Calculated properties

FeO8P2Te [P-1] was studied in r2SCAN+U, where its ∂E_g/∂p equals 278 meV/GPa, its calculated V(dE_g/dV) equals -4.01 eV, its calculated volume deformation potential of the minimum direct band gap equals -3.99 eV, its d ln M/d ln V equals 0.01 and its B equals 14.4 GPa.